Calculated properties

* BeO4Zn3 [Pmn21]: HSE calculated least direct gap 3.49 eV, calculated band gap with spin-orbit coupling 3.49 eV
* CMn2PSc [Cmcm]: r²SCAN largest spin moment within a sphere 1.96 μB, best other order less best altermagnet -59 meV per magnetic atom
* Bi2MgPt2Zr [I-42d]: r²SCAN energy of formation -0.76 eV per atom
* hexagonal GaMnNi: r²SCAN elastic constant (C11) 269 GPa, elastic constant (C12) 119 GPa, elastic constant (C13) 63.6 GPa, elastic constant (C33) 231 GPa, elastic constant (C44) 50.2 GPa
* As2S3Sc6Sn [C2/m]: r²SCAN permittivity at 633 nm (ε1) 5.0, permittivity at 633 nm (ε2) 11
* In2Ni8Sb [C2/m]: r²SCAN permittivity at 633 nm (ε1) -6.2, permittivity at 633 nm (ε2) 14
* C14H18Br2N2S2 [P-1]: HSE calculated least direct gap 3.09 eV, calculated band gap with spin-orbit coupling 3.00 eV
* CeO6Rb2U [Fm-3m]: r²SCAN energy above hull 37 meV/atom, cohesive energy 5.87 eV/atom, density 6.49 g/cm³, formation energy with spin-orbit coupling -3.095 eV/atom